DFT results

Formula  Symmetry  Case  Theory  Remark  Result
Cr2Hf2C3  R3m  Sc substituting for Hf (3-fold site), 25% Sc  PBEsol+DMFT  -  largest lasting magnetic moment of any d shell in the paramagnetic regime 0.749 Bohr magnetons; largest instantaneous d-shell magnetic moment 2.035 Bohr magnetons
Ta3Mo3CN3  P4mm  -  PBEsol+DMFT  -  largest lasting magnetic moment of any d shell in the paramagnetic regime 0.138 Bohr magnetons; largest instantaneous d-shell magnetic moment 1.735 Bohr magnetons
D03 AlFe3  -  -  PBEsol+DMFT  -  largest lasting magnetic moment of any d shell in the paramagnetic regime 2.301 Bohr magnetons; largest instantaneous d-shell magnetic moment 2.601 Bohr magnetons
Fe4TaHf3  P4/mmm, no. 123  -  PBEsol+DMFT  -  largest lasting magnetic moment of any d shell in the paramagnetic regime 0.498 Bohr magnetons; largest instantaneous d-shell magnetic moment 1.748 Bohr magnetons; mass enhancement factor 1.653
Cu3P2O8  R3, no. 146  Sn-on-P substitution (Sn_P) (site 1 of 2), 1 in 4  PBEsol+DMFT  not the ground state  largest lasting magnetic moment of any d shell in the paramagnetic regime 0.879 Bohr magnetons; largest instantaneous d-shell magnetic moment 0.954 Bohr magnetons
Co8WTa3  P3m1, no. 156  -  PBEsol+DMFT  -  largest lasting magnetic moment of any d shell in the paramagnetic regime 0.300 Bohr magnetons; largest instantaneous d-shell magnetic moment 1.492 Bohr magnetons
L10 FeNi  P4/mmm, no. 123  Ge-on-Fe substitution (Ge_Fe), 1 in 16  PBEsol+DMFT  -  largest lasting magnetic moment of any d shell in the paramagnetic regime 2.261 Bohr magnetons; largest instantaneous d-shell magnetic moment 2.603 Bohr magnetons
Mo5W7  Cmmm, no. 65  neutral missing W atom (V_W) (site 3 of 3), 24-atom cell  PBEsol+DMFT  -  largest lasting magnetic moment of any d shell in the paramagnetic regime 0.091 Bohr magnetons; largest instantaneous d-shell magnetic moment 1.760 Bohr magnetons
IrMo3Ta4  Pmmm, no. 47  Hf-on-Ta substitution (Hf_Ta) (next to 4 Ir and 4 Mo), 25% Hf  PBEsol+DMFT  -  largest lasting magnetic moment of any d shell in the paramagnetic regime 0.088 Bohr magnetons; largest instantaneous d-shell magnetic moment 1.717 Bohr magnetons
Mn3FeNi12  Cmmm  neutral Fe-on-Mn antisite (site 2 of 2), 32-atom cell  PBEsol+DMFT  -  largest lasting magnetic moment of any d shell in the paramagnetic regime 3.495 Bohr magnetons; largest instantaneous d-shell magnetic moment 3.662 Bohr magnetons
BaVNiAs2  I-4m2  -  PBEsol+DMFT  -  largest lasting magnetic moment of any d shell in the paramagnetic regime 1.058 Bohr magnetons; largest instantaneous d-shell magnetic moment 2.143 Bohr magnetons; mass enhancement factor 2.068
L12 Ni3Mn  -  Mg-on-Mn substitution (Mg_Mn), 11.1% Mg  PBEsol+DMFT  -  largest lasting magnetic moment of any d shell in the paramagnetic regime 3.332 Bohr magnetons; largest instantaneous d-shell magnetic moment 3.537 Bohr magnetons